{"formula": "TiCoSi", "sg": "#62", "case": "+3% strain applied along the [010] axis", "xc": "PET-MAD-S 1.6 (machine-learned potential)", "energy relative to the unstrained cell [meV/atom]": 5.878, "uniaxial stress, positive in tension [GPa]": 5.145}
{"formula": "Mo₂S₃Te", "case": "two-dimensional crystal, in-plane strain: -3%, biaxial", "xc": "GLLB-SC", "computed band gap [eV]": 1.76}